Simulation summary

We ran DFT-r2SCAN on Ga3Ca3N5 (P-1) and found that its m_e* is 0.27 mₑ.
We ran DFT-r2SCAN on BiAgMg2 (P4/mmm) and found that its density of states at the Fermi energy including spin-orbit interaction is 0.29 per eV per atom.
We ran DFT-r2SCAN on AgTeSe2 (I4/mmm) and found that its density of states at the Fermi energy including spin-orbit interaction is 0.57 per eV per atom.
We ran DFT-r2SCAN on Cu2LaBa2TlO7 (Pmm2) and found that its modulus of elasticity in shear is 53.6 GPa, its Young's modulus E is 138 GPa, its negative ratio of transverse to axial strain is 0.29, its ρ_calc is 7.32 g/cm^3, its bulk modulus is 108 GPa and its universal anisotropy index (5G_V/G_R + K_V/K_R − 6) is 0.16.
When Ba4Ag2O (I4/mmm) is calculated with DFT-r2SCAN, the imaginary part of the dielectric constant due to interband transitions at 0.5 eV is 29, the imaginary part of the dielectric constant due to interband transitions at 0.75 eV is 36, the imaginary part of the dielectric constant due to interband transitions at 1 eV is 22, the imaginary part of the dielectric constant due to interband transitions at 1.25 eV is 8.9, the imaginary part of the dielectric constant due to interband transitions at 1.5 eV is 5.9 and the imaginary part of the dielectric constant due to interband transitions at 2 eV is 4.6.
When PtCo2Si4 (R-3m) is calculated with DFT-r2SCAN, the modulus of elasticity in shear is 74.3 GPa, the Young's modulus E is 198 GPa, the negative ratio of transverse to axial strain is 0.33, the ρ_calc is 7.58 g/cm^3, the bulk modulus is 192 GPa and the universal anisotropy index (5G_V/G_R + K_V/K_R − 6) is 2.2.
When VRbBr3 (P-3c1) is calculated with r2SCAN+U+rVV10 shifted to the HSE06 gap, the long-wavelength index of refraction is 1.83, the electronic contribution to the dielectric constant is 3.34, the index of refraction n for 589 nm light is 1.86, the optical anisotropy Δn in the long-wavelength limit is 0.042, the birefringence value (Δn) at λ = 589 nm is 0.049 and the Abbe number V_d is 33.
When Rh2EuAs2 (I4/mmm) is calculated with DFT-r2SCAN, the number of electrons in occupied 5d states per Eu atom is 1.7, the number of electrons in occupied 4f states per Eu atom is 6.8, the Eu 4f-band center vs. E_F (occupied states) is -0.59 eV, the number of electrons in occupied 4d states per Rh atom is 8.2, the Rh 4d-band center vs. E_F (occupied states) is -3.37 eV and the number of electrons in occupied 4s states per As atom is 1.5.
We ran DFT-r2SCAN on TiMnMg2N4 (P2/m) and found that its mean local plus induced spin moment per Mn atom is 3 Bohr magnetons.
When Sc4S3 (Cmmm) is calculated with DFT-r2SCAN, the imaginary part of the dielectric constant due to interband transitions at 0.5 eV is 50, the imaginary part of the dielectric constant due to interband transitions at 0.75 eV is 40, the imaginary part of the dielectric constant due to interband transitions at 1 eV is 34, the imaginary part of the dielectric constant due to interband transitions at 1.25 eV is 26, the imaginary part of the dielectric constant due to interband transitions at 1.5 eV is 18 and the imaginary part of the dielectric constant due to interband transitions at 2 eV is 13.
When FePd6Bi (P4/mmm) is calculated with DFT-r2SCAN, the (ρλ)_max (worst transport axis) is 42.4 ×10⁻¹⁶ Ω m².
When Ba3(AsO4)2 (barium arsenate) (R-3m) is calculated with r2SCAN shifted to the HSE06 gap, the refractive index for 589 nm light polarised normal to the c axis is 1.81 and the n_c(589 nm) is 1.82.
When ordered Rb0.25Na0.5Li0.25F (Cmcm) is calculated with DFT-r2SCAN, the ΔE_hull is 22 meV per atom, the E_coh per atom is 3.96 eV/atom and the ρ_calc is 3.23 g/cm^3.
When AlTeSe4 (P2/m) is calculated with r2SCAN+rVV10, the imaginary part of the dielectric constant due to interband transitions at 3 eV is 14 and the imaginary part of the dielectric constant due to interband transitions at 5 eV is 6.0.
We ran DFT-r2SCAN on SnRb2Te3O12 (R-3m) and found that its minimum Te–O interatomic distance is 1.88 Å, its minimum Sn–O interatomic distance is 2.04 Å and its minimum Rb–O interatomic distance is 3.05 Å.
When SnSrTl2Cl6 (R3) is calculated with r2SCAN+rVV10 shifted to the HSE06 gap, the refractive index for 589 nm light polarised normal to the c axis is 2.00 and the n_c(589 nm) is 1.97.
When Zr4Ru5In (P4/mmm) is calculated with DFT-r2SCAN, the (ρλ)_max (worst transport axis) is 33.9 ×10⁻¹⁶ Ω m².
We ran DFT-r2SCAN on CuMg2 (I4/mcm) and found that its real part of the relative permittivity at 633 nm is -25 and its imaginary permittivity ε″ at 633 nm is 9.8.
When CaPdZn11 (C2/m) is calculated with DFT-r2SCAN, the number of electrons in occupied 4d states per Pd atom is 9.6, the Pd 4d-band center vs. E_F (occupied states) is -3.61 eV, the number of electrons in occupied 3d states per Zn atom is 10 and the Zn 3d-band center vs. E_F (occupied states) is -7.67 eV.
We ran r2SCAN shifted to the HSE06 gap on BaPdO3 (C2/m) and found that its calculated blueshift of the absorption onset from the bandgap is 0.17 eV, its photon energy at which the direct absorption coefficient reaches 10 μm⁻¹ is 2.78 eV, its direct absorption coefficient at 589 nm is 0.00 per μm and its ideal solar conversion efficiency of a 0.5 micron thick PV cell without phonon-assisted absorption is 11.2 %.
We ran DFT-r2SCAN on NpBa2K3O6 (C2/m) and found that its magnetization is 0.10 T.
When ErCeS3 (P2_1/m) is calculated with DFT-r2SCAN, the minimum Er–S interatomic distance is 2.61 Å and the minimum Ce–S interatomic distance is 2.83 Å.
We ran DFT-r2SCAN on Cr2DyGe2 (I4/mmm) and found that its ΔE_f is -0.52 eV/atom.
When 121Sb Mössbauer spectroscopy of RbSb2Te4 (P-1) is calculated with r2SCAN+rVV10, the ⟨δ⟩ relative to InSb is -4.85 mm/s.